Calculated properties

Formula; Symmetry; Case; Theory; Remark; Result
TeSe₂; -; phosphorus substitutional on selenium (P_Se) in a sheet, 1/24 substitution; HSE06 hybrid DFT; -; E_vac − E_CBM 5.72 eV
trigonal Mg₂CdZnSe₄ (11-20) surface; P3m1; slab thickness = 10.4 Å; r²SCAN+D3(BJ)-ATM; doubtful: it includes the strain energy of another functional's geometry; E_surf 0.49 J m⁻²
Sr3Sc4O9; R3; Y substituting for Sr (site 3 of 3), 1 in 6; r2SCAN meta-GGA; -; "unit-cell parameter a 5.641 Å; unit-cell edge length c 23.69 Å; average of the 3 shortest interatomic distances from the doping site 2.255 Å; change in cell volume per atom -0.712 %"
A15 V₃Pd; -; -; MVS; -; density of states N(E) averaged over approximately E_F ± 0.4 eV 1.258 states/eV per atom